Simulation summary

compound; system; functional; remark; result
gaseous SiF4(NHMe2); name: (dimethylamine)tetrafluorosilicon; B2GP-PLYP-D3(BJ)//ωB97X-D3(BJ); "not checked against measurements; the ion is at best metastable; a dipole-bound anion wouldn't show in this basis"; adiabatic electron affinity (the anion is in loosely held pieces) -0.63 eV
gaseous ReCl3; name: rhenium trichloride; PBE0-D3(BJ)//ωB97X-D3(BJ); "not checked against measurements; a ground state's spin is unsure; the ion may have a lower form"; "adiabatic electron affinity 2.36 eV; anion vertical detachment energy 3.00 eV"